[r²SCAN] monoclinic In-Ga-Al compound InGa4Al (#12): formation energy from the elements = 0.11 eV/atom